Calculated properties

| Formula | Symmetry | Case | Theory | Remark | Result |
|---|---|---|---|---|---|
| monoclinic HfO2 | P21/c | C on O's site next to W on Hf's site | hybrid DFT (HSE06) | some electrons of C_O–W_Hf(-4) may be the host's own; C_O–W_Hf can rearrange into a lower defect | transition level above valence band (-3/-4) 5.62 eV; transition level below conduction band (-3/-4) 0.07 eV |
| ordered Hf0.5Zr0.5O2 | Pc | Y(Hf)-Y(Zr) complex, an ordered alloy | hybrid DFT (HSE06) | the host may rearrange around Y_Hf–Y_Zr(+2); the host may rearrange around Y_Hf–Y_Zr(+1) | transition level above valence band (+2/+1) 0.43 eV; transition level below conduction band (+2/+1) 5.15 eV |
| As4 Be2 Ge1 Sn1 | I-4 | Al(Ge) | r²SCAN with HSE06 band edges | - | transition level above valence band (0/-1) 0.03 eV; transition level below conduction band (0/-1) 1.28 eV |
| S1 Sr3 Te2 | I4/mmm | Vac(S) | r²SCAN+rVV10 with HSE06 band edges | further charges may be stable | transition level above valence band (+2/+1) 1.21 eV; transition level below conduction band (+2/+1) 1.29 eV; transition level above valence band (+1/0) 2.21 eV; transition level below conduction band (+1/0) 0.30 eV |
| dysprosium oxide (Dy2O3) | Ia-3 | B(O) | hybrid DFT (HSE06) | further charges may be stable; 4f levels left out | transition level above valence band (-1/-3) 5.33 eV; transition level below conduction band (-1/-3) 0.15 eV |
| barium cadmium tantalate (Ba3CdTa2O9) | P-3m1 | N(O), site 3e at 0.5 0 0 | DD-RSH-CAM | - | transition level above valence band (+3/+2) 1.92 eV; transition level below conduction band (+3/+2) 4.37 eV; transition level above valence band (0/-1) 2.85 eV; transition level below conduction band (0/-1) 3.43 eV |
| ordered W0.25Mo0.75Se2 | P-6m2 | Vac(Se), site 2h at 1/3 2/3 0.44 | r²SCAN+rVV10 with HSE06 band edges | - | transition level above valence band (0/-1) 0.91 eV; transition level below conduction band (0/-1) 0.46 eV |
| monoclinic zirconia | P2_1/c | N(O)-F(i) complex | PBE0 | N_O–F_i(+3) can rearrange into a lower defect; the host may rearrange around N_O–F_i(+3); N_O–F_i(0) can rearrange into a lower defect; N_O–F_i can rearrange into a lower defect | transition level above valence band (+3/0) 2.32 eV |
| PZT 50/50 (Pb2ZrTiO6) | R3m | Vac(Pb), site 3a at 0 0 0 | DD-RSH-CAM | - | transition level above valence band (+2/+1) 0.49 eV; transition level below conduction band (+2/+1) 3.87 eV; transition level above valence band (+1/-2) 0.84 eV; transition level below conduction band (+1/-2) 3.52 eV |
| A-type lanthanum oxide | - | Vac(O)-Vac(O) complex | PBE0 | v_O–v_O(+4) may not be converged | transition level above valence band (+4/+3) 3.52 eV |
| Ca2Ge | Pnma | V on Ca's site, site 4c at 0.15 0.25 0.58 | r²SCAN with HSE06 band edges | - | transition level above valence band (+1/0) 0.16 eV; transition level below conduction band (+1/0) 0.58 eV; transition level above valence band (0/-1) 0.59 eV; transition level below conduction band (0/-1) 0.15 eV |
| Br2 La1 S2 Sb1 | P2_1/c | Vac(Br), site 4e at 0.42 0.12 0.37 | DD-RSH-CAM | further charges may be stable | transition level above valence band (+1/0) 2.71 eV; transition level below conduction band (+1/0) 0.78 eV; transition level above valence band (0/-1) 2.79 eV; transition level below conduction band (0/-1) 0.70 eV |